Calculated properties

TiSbTe (Immm, #71) by r2SCAN meta-GGA → calculated VBM–CBM gap 0.00 eV
K$_3$Ca$_{12}$Bi$_4$Se$_3$I$_3$Br$_6$ (Pm$\bar{3}$n, #223) by r2SCAN meta-GGA → calculated VBM–CBM gap 1.84 eV